Computed values

[MGGAC] ZrMoWO8 (Cm) (remark: doubtful): mh* (harmonic average over directions) = 2.086 m_0